Calculated properties

Q: What does r2SCAN+rVV10 give for the (110) surface of Tl5Te2Cl in I4/mcm (ending in half a plane of Tl4Te2 over 2 Tl, from the bulk band edges)?
A: The electron affinity is 4.04 eV.